Calculated properties

amorphous indium-zinc oxide (1:5 In:Zn), O atom (bonded to 4 Zn at 1.95 to 2.09 Å), defect-free, melt-quenched sample 4 | r2SCAN with semicore states (remark: such values missed their lab check; a learned potential made the glass) | ¹⁷O NMR quadrupolar coupling parameter C_Q -3.47 MHz
bilayer of α-In2Se3-type Al2Te3 (fourfold side down) on α-In2Se3-type Al2Te3 (fourfold side up) in AcBbA CbBaC stacking, site order: bottom to top, uppercase = anion | optB86b-vdW (remark: not checked against measurements) | VB edge position relative to E_vac on the upper side -5.664 eV | conduction band minimum relative to the top vacuum level -4.892 eV
hydroxylated alpha-Al2O3 (0001) carrying 15.3 × 10¹⁴ bridging OH/cm², band of the rock of CH3 bonded to Al (mixed with the bend of OH bonded to two Al; the lower in wavenumber of 2 such; one mode per cell) at the reacting site after the step O-SiMe3* + AlMe3 → O-AlMe2* + SiMe4 (earlier: SiMe3(NMe2) binds at O-H and loses NMe2 as HNMe2), lateral cell size 1.4 nm² | PBEsol (remark: not checked against measurements; the product may have lower forms; less sure, as it couples to atoms that were held) | infrared band strength per cell for out-of-plane polarisation 7.6 km/mol
dissociative ionization of gaseous WF4(NH2) into WF3(NH2) + F⁺ + 2 e⁻ by electron impact | CCSD(T)//ωB97X-D3(BJ) (remark: not checked against measurements) | 0 K thermochemical limit for the reaction 22.51 eV